Computed values

According to PBEsol, Mn2STe [No. 166] ([0001] axis strained uniaxially by -1.2%) has an avg. transverse strain εT of 0.259 %.
According to PBE, Pb2SnHfO6 [R3m] (-1.5% uniaxial strain along [11-20]) has an avg. transverse strain εT of 0.445 %.
At the r²SCAN level, TiO2 [P3221] (-1.6% uniaxial strain along [1-100]) shows an avg. transverse strain εT of 0.588 %.
According to PBE, HfTi4N5 [No. 166] ([11-20] axis strained uniaxially by -0.75%) has an avg. transverse strain εT of 0.182 %.
According to PBEsol, tetragonal BaNi2As2 ([110] axis strained uniaxially by +1.2%) has an avg. transverse strain εT of -0.508 %.
At the PBEsol level, MgZnO2 [No. 156] ([0001] axis strained uniaxially by -2%) shows an avg. transverse strain εT of 0.647 %.
At the PBEsol level, Si3Ge2Sn [No. 156] ([1-100] axis strained uniaxially by +1.5%) shows an avg. transverse strain εT of -0.341 %.
At the LDA level, Sc2VN3 [P-3m1] (+1.2% uniaxial strain along [11-20]) shows an avg. transverse strain εT of -0.254 %.
At the r²SCAN level, BaCaTi2O6 [No. 123] ([110] axis strained uniaxially by -1%) shows an avg. transverse strain εT of 0.240 %.
According to PBE, TiSi2TaC4 [No. 156] ([0001] axis strained uniaxially by +1.5%) has an avg. transverse strain εT of -0.356 %.
At the PBEsol level, SiGe [No. 187] ([11-20] axis strained uniaxially by -1%) shows an avg. transverse strain εT of 0.186 %.
At the PBE level, CuS [No. 131] ([110] axis strained uniaxially by -0.5%) shows an avg. transverse strain εT of 0.234 %.